Calculated properties

1. LiTa2O5 [Pmmn]: r2SCAN+rVV10 density of states N(E) averaged over approximately E_F ± 0.4 eV 0.115 states/eV per atom